Computed values

Within r²SCAN, cubic Sc₂O₃ (Ia-3, No. 206) is found to have a binding energy of a hydrogen-like donor of 98.16 meV, an orbital radius of a hydrogen-like donor of 4.7 Å and a static permittivity that screens a point charge of 15.6.
Within r2SCAN+rVV10, 1T-Gd₂CBr₂ is found to have a density of 6.62 g/cm³, an energy above competing phases of 11 meV/atom and a cohesive energy of 5.31 eV/atom.
Within learned potential, on a structure that it relaxed and DFT didn't, the (001) surface plane of Zr₂SiP₃ (P-4m2, No. 115) is found to have an adsorption energy of H by a learned potential, which relaxed the structure of -0.79 eV, an adsorption energy of OH by a learned potential, which relaxed the structure of -0.37 eV and an adsorption energy of H less that of OH by a learned potential, which relaxed the structure of -0.42 eV.
Within r2SCAN+rVV10, the (100) surface of Hf2N2Po (C2/c) (another cut) (remark: may be polar) is found to have a surface energy of 1.4 J/m2.
Within r2SCAN+rVV10, LiBi₂Th₄Te₃ (R-3m, No. 166) is found to have a density of 9.11 g/cm³, an energy above competing phases of 69 meV/atom, a cohesive energy of 5.00 eV/atom and a states at Fermi level of 0.68 per eV per atom.
Within r²SCAN, ScGaTe₃ (P6₃/mcm, No. 193) is found to have a volume of 37 Å³/atom.
Within r2SCAN+rVV10, ZrAgAu (Cmcm, No. 63) (remark: the magnetic order is undecided) is found to have a largest atomic moment of 0.21 μB, a magnetisation of 0.08 T, a size of the spin polarisation at Fermi level of 28 % and a lead of parallel spins over the best other order of -1 meV per magnetic atom.
SrAlBS₄ (P4/nbm, No. 125) was studied in GGA-PBE, where its volume equals 22 Å³/atom.
Within r²SCAN, LiAlSiO₄ (Imma, No. 74) is found to have a density of 3.49 g/cm³, an energy above competing phases of 103 meV/atom and a cohesive energy of 5.97 eV/atom. Experimentally, LiAlSiO4 (low eucryptite, trigonal) has a density of 2.67 g/cm³ (293 K).
SnSe (dopant: Na, doping density: 10^19.92/cm³, growth: 700 °C at anion share 1) was studied in VASP (PBEsol with hybrid band edges), where its log10 of the holes per cm³ equals 19.99, its log10 of the compensating charge per cm³ equals 16.33 and its supersaturation equals -0.229 eV.
MgW₂S₇ (C2, No. 5) was studied in r2SCAN+rVV10, where its magnetic moment equals 0.0 μB/atom.
Within VASP (PBEsol with hybrid band edges), cubic (3C) SiC with aluminum doping of 10^17 cm⁻³, grown at 1600 °C and anion share 1 (remark: in holes, at the solubility limit) is found to have a log10 of the doping limit per cm³ of 19.35.